Calculations on the gas-phase reaction WF6 + cyclo[OSiH2OSiH2OSiH2OSiH2] → W(OSiH2OSiH2OSiH2OSiH2F)F5 (second reactant: a molecular model of a siloxane ring of four Si; surface modeled: silica) with ωB97X-D3(BJ) yield a reaction entropy at 298 K and 1 bar of -142.4 J/(mol K) and a zero-point contribution to the reaction enthalpy of 2.6 kJ/mol.
Calculations on the gas-phase oxidative addition Co(CO)3 + N2H4 → Co(NH2)2(CO)3 with ωB97X-D3(BJ) yield a reaction entropy at 298 K and 1 bar of -145.2 J/(mol K) and a zero-point contribution to the reaction enthalpy of -3.4 kJ/mol.
Calculations on the abstraction reaction SiH3CH3 + Br → SiH2CH3 + HBr in the gas phase with ωB97X-D3(BJ) yield a reaction entropy at 298 K and 1 bar of 36.1 J/(mol K) and a zero-point contribution to the reaction enthalpy of -9.5 kJ/mol.
Calculations on the metathesis reaction Rh(CH2CHCH2)3 + Al(CH3)3 → Rh(CH2CHCH2)2(CH3) + Al(CH2CHCH2)(CH3)2 in the gas phase with ωB97X-D3(BJ) yield a reaction entropy at 298 K and 1 bar of 18.0 J/(mol K) and a zero-point contribution to the reaction enthalpy of -0.6 kJ/mol.
With ωB97X-D3(BJ), we obtain for the gas-phase reaction between MoOCl4 and BCl3 yielding the addition product Mo(BCl2O)Cl5 a reaction entropy at 298 K and 1 bar of -149.1 J/(mol K) and a zero-point contribution to the reaction enthalpy of 3.5 kJ/mol.
Calculations on Zn(C2H5)2 + CH3CH(CH3)OH → Zn(CH3CH(CH3)O)(C2H5) + C2H6 (protonolysis, gas phase) with ωB97X-D3(BJ) yield a reaction entropy at 298 K and 1 bar of -19.7 J/(mol K) and a zero-point contribution to the reaction enthalpy of 0.9 kJ/mol.
With ωB97X-D3(BJ), we obtain for CuCl + N2H4 → Cu(NH2NH) + HCl (gas-phase protonolysis) a reaction entropy at 298 K and 1 bar of 3.4 J/(mol K) and a zero-point contribution to the reaction enthalpy of -14.3 kJ/mol.
With ωB97X-D3(BJ), we obtain for the gas-phase abstraction CuCl + SiH3 → Cu + SiH3Cl a reaction entropy at 298 K and 1 bar of -37.6 J/(mol K) and a zero-point contribution to the reaction enthalpy of 11.0 kJ/mol.
With ωB97X-D3(BJ), we obtain for the homogeneous gas-phase silylation step Al(CH3)2Cl + Si2H6 → Al(SiH3)(CH3)2 + SiH3Cl a reaction entropy at 298 K and 1 bar of 13.4 J/(mol K) and a zero-point contribution to the reaction enthalpy of -0.7 kJ/mol.
With ωB97X-D3(BJ), we obtain for the gas-phase reaction RuCp2 + C6H5OH → Ru(OC6H5)Cp + CpH (second reactant: a molecular model of a phenolic hydroxyl; surface modeled: an oxidised carbon mask, or a resist) (remark: the new group bends back onto the metal, which a surface may not allow) a reaction entropy at 298 K and 1 bar of 32.3 J/(mol K) and a zero-point contribution to the reaction enthalpy of -8.0 kJ/mol.
With ωB97X-D3(BJ), we obtain for the gas-phase ligand exchange WF6 + SiH2Cl2 → WClF5 + SiH2ClF a reaction entropy at 298 K and 1 bar of 19.2 J/(mol K) and a zero-point contribution to the reaction enthalpy of 0.2 kJ/mol.
With ωB97X-D3(BJ), we obtain for the gas-phase abstraction Pt(CH3)3Cp + H → Pt(CH2)(CH3)2Cp + H2 a reaction entropy at 298 K and 1 bar of 17.5 J/(mol K) and a zero-point contribution to the reaction enthalpy of -10.5 kJ/mol.
Calculations on the gas-phase oxidative addition of H2O to Ru(CO)3 to form RuH(OH)(CO)3 with ωB97X-D3(BJ) yield a reaction entropy at 298 K and 1 bar of -149.4 J/(mol K) and a zero-point contribution to the reaction enthalpy of 5.1 kJ/mol.
With ωB97X-D3(BJ), we obtain for the metathesis reaction WF6 + SiH(CH3)3 → WHF5 + SiF(CH3)3 in the gas phase a reaction entropy at 298 K and 1 bar of 37.8 J/(mol K) and a zero-point contribution to the reaction enthalpy of -1.1 kJ/mol.
Calculations on the homogeneous gas-phase silylation step SiHCl3 + SiH4 → SiH3SiCl3 + H2 with ωB97X-D3(BJ) yield a reaction entropy at 298 K and 1 bar of -15.8 J/(mol K) and a zero-point contribution to the reaction enthalpy of -12.3 kJ/mol.
Calculations on the gas-phase reaction between WOCl4 and NH3 yielding the addition product W(NH2)(OH)Cl4 with ωB97X-D3(BJ) yield a reaction entropy at 298 K and 1 bar of -145.0 J/(mol K) and a zero-point contribution to the reaction enthalpy of 7.8 kJ/mol.
With ωB97X-D3(BJ), we obtain for the gas-phase reaction H2O + SiH(OSiH3)3 → H2 + Si(OH)(OSiH3)3 (second reactant: a molecular model of a hydride; surface modeled: silica) a reaction entropy at 298 K and 1 bar of -12.5 J/(mol K) and a zero-point contribution to the reaction enthalpy of -15.6 kJ/mol.
Calculations on the metathesis reaction Nb(CH3O)5 + Si2H6 → NbH(CH3O)4 + CH3OSiH2SiH3 in the gas phase with ωB97X-D3(BJ) yield a reaction entropy at 298 K and 1 bar of 21.2 J/(mol K) and a zero-point contribution to the reaction enthalpy of 1.5 kJ/mol.
Calculations on the abstraction reaction MoOCl3 + H → MoOCl2 + HCl in the gas phase with ωB97X-D3(BJ) yield a reaction entropy at 298 K and 1 bar of 34.2 J/(mol K) and a zero-point contribution to the reaction enthalpy of 13.6 kJ/mol.
Calculations on BF3 + HCl → BClF2 + HF (gas-phase protonolysis) with ωB97X-D3(BJ) yield a reaction entropy at 298 K and 1 bar of 7.9 J/(mol K) and a zero-point contribution to the reaction enthalpy of 2.3 kJ/mol.
With ωB97X-D3(BJ), we obtain for the gas-phase reaction CoCp(CO) + HOSiH2OSiH2OH → CoH(OSiH2OSiH2OH)Cp(CO) (second reactant: a molecular model of a pair of neighbouring silanols; surface modeled: silica) a reaction entropy at 298 K and 1 bar of -222.8 J/(mol K) and a zero-point contribution to the reaction enthalpy of 5.2 kJ/mol.
With ωB97X-D3(BJ), we obtain for the gas-phase reaction HfI4 + Si(NH2)3 → HfI3 + SiI(NH2)3 (second reactant: a molecular model of a K centre, which is a threefold Si with an unpaired electron; surface modeled: silicon nitride) (remark: the pair has a much lower bound form, so the molecule may stay on the site instead) a reaction entropy at 298 K and 1 bar of 11.9 J/(mol K) and a zero-point contribution to the reaction enthalpy of 5.0 kJ/mol.
With ωB97X-D3(BJ), we obtain for the gas-phase reaction HfCl4 + cyclo[OSiH2OSiH2] → Hf(OSiH2OSiH2Cl)Cl3 (second reactant: a molecular model of a siloxane ring of two Si; surface modeled: silica) (remark: the new group bends back onto the metal, which a surface may not allow) a reaction entropy at 298 K and 1 bar of -135.3 J/(mol K) and a zero-point contribution to the reaction enthalpy of 3.7 kJ/mol.
Calculations on the metathesis reaction In(CH3)3 + SiH(CH3)3 → InH(CH3)2 + Si(CH3)4 in the gas phase with ωB97X-D3(BJ) yield a reaction entropy at 298 K and 1 bar of -26.1 J/(mol K) and a zero-point contribution to the reaction enthalpy of -1.8 kJ/mol.
Calculations on the gas-phase reaction MoO2Br2 + SiH(OSiH3)3 → MoH(O)(OSi(OSiH3)3)Br2 (second reactant: a molecular model of a hydride; surface modeled: silica) with ωB97X-D3(BJ) yield a reaction entropy at 298 K and 1 bar of -193.0 J/(mol K) and a zero-point contribution to the reaction enthalpy of 5.1 kJ/mol.
With ωB97X-D3(BJ), we obtain for the gas-phase insertion MoH2Cp2 + SiCl2 → MoH(SiHCl2)Cp2 a reaction entropy at 298 K and 1 bar of -176.0 J/(mol K) and a zero-point contribution to the reaction enthalpy of 9.4 kJ/mol.
With ωB97X-D3(BJ), we obtain for the gas-phase addition MoO2F2 + HCl → MoO(OH)ClF2 a reaction entropy at 298 K and 1 bar of -130.1 J/(mol K) and a zero-point contribution to the reaction enthalpy of 12.8 kJ/mol.
Calculations on the gas-phase ligand exchange SiH(N(CH3)2)3 + AlH3 → SiH2(N(CH3)2)2 + AlH2(N(CH3)2) with ωB97X-D3(BJ) yield a reaction entropy at 298 K and 1 bar of 27.4 J/(mol K) and a zero-point contribution to the reaction enthalpy of 7.4 kJ/mol.
Calculations on the gas-phase protolysis Si(CH3)3(N(CH3)2) + CH3OH → Si(CH3)3(OCH3) + HN(CH3)2 with ωB97X-D3(BJ) yield a reaction entropy at 298 K and 1 bar of 6.4 J/(mol K) and a zero-point contribution to the reaction enthalpy of 2.8 kJ/mol.
Calculations on the gas-phase metathesis [NiCl2(tmeda)] + Si2H6 → [NiHCl(tmeda)] + SiH3SiH2Cl (tmeda: tetramethylethylenediamine) with ωB97X-D3(BJ) (remark: a ground state's spin is unsure) yield a reaction entropy at 298 K and 1 bar of 24.8 J/(mol K) and a zero-point contribution to the reaction enthalpy of -2.1 kJ/mol.
Calculations on the metathesis reaction SiCl(CH3)3 + Zn(C2H5)2 → SiCl(CH2CH3)(CH3)2 + Zn(C2H5)(CH3) in the gas phase with ωB97X-D3(BJ) yield a reaction entropy at 298 K and 1 bar of 15.5 J/(mol K) and a zero-point contribution to the reaction enthalpy of -0.5 kJ/mol.
With ωB97X-D3(BJ), we obtain for the gas-phase reaction Si(CH3)3(OCH3) + B(OH)(OSiH3)2 → Si(CH3)3(OB(OSiH3)2) + CH3OH (second reactant: a molecular model of boron's hydroxyl; surface modeled: silica) a reaction entropy at 298 K and 1 bar of -18.1 J/(mol K) and a zero-point contribution to the reaction enthalpy of -1.2 kJ/mol.